First-principles data

V2CSb (space group P63/mmc) was studied in AM05, where its N(E) within ~0.2 eV of EF equals 1.016 states/eV per atom.
Y6CoBiSb (space group P-6) (biaxially strained by +1% in the (10-10) plane) was studied in r2SCAN meta-GGA (remark: doubtful: the average over energy may be far from the value at the Fermi level itself, and can even change the other way), where its N(E) within ~0.2 eV of EF equals 1.219 states/eV per atom.